Calculated properties

Q: What does r²SCAN+rVV10 give for Bi5CuS8 (space group F-43m)?
A: The energy above hull is 91 meV/atom, the cohesive energy is 3.30 eV/atom, the density is 6.14 g/cm³ and the formation energy with spin-orbit coupling is -0.226 eV/atom.

Q: What does DFT-r2SCAN give for CuPd2Sc3 (space group P-3m1)?
A: The plasma frequency is 5.21 eV, the rms Fermi velocity is 5.29 ×10⁵ m/s, the resistivity times mean free path is 10.0 ×10⁻¹⁶ Ω m², the lowest plasma frequency is 5.12 eV, the highest plasma frequency is 5.25 eV and the resistivity times mean free path along best axis is 9.76 ×10⁻¹⁶ Ω m².